Computed values

We ran DFT-PBEsol on the (11-20) facet of ordered BaAgAs0.5Sb0.5 (P-6m2, no. 187) (7.0 Å film) and found that its surface energy γ is 0.8 J/m2.
When the (110) facet of Ti2WAl (Fm-3m, no. 225) (4.5 Å film) is calculated with HSE12 (remark: doubtful: it includes the strain energy of another functional's geometry), the surface energy γ is 2.5 J/m2.
When the (10-10) facet of Sr2Cu3Al6 (P-62m, no. 189) (20.1 Å film) is calculated with DFT (r2SCAN), the surface energy γ is 0.9 J/m2.
We ran SevenNet-0 (machine-learned potential) on the (101) facet of Ti4VGa5 (P4/mmm, no. 123) (8.1 Å film) and found that its surface energy γ is 1.8 J/m2.
We ran SevenNet-0 (machine-learned potential) on the (110) facet of PtAg2Cu3 (Pmmm, no. 47) (4.4 Å film) and found that its surface energy γ is 1.1 J/m2.
When the (0001) facet of RuRh3 (P63/mmc, no. 194) (6.5 Å film) is calculated with HISS (remark: doubtful: it includes the strain energy of another functional's geometry), the surface energy γ is 2.4 J/m2.
When the (100) surface of Sc2ZrIn (I4/mmm) (10.9 Å film) is calculated with DFT-PBEsol, the surface energy γ is 1.5 J/m2.
We ran HSEsol on the (010) facet of cobaltite (cobalt sulfarsenide) (11.0 Å film) (remark: doubtful: it includes the strain energy of another functional's geometry) and found that its surface energy γ is 1.6 J/m2.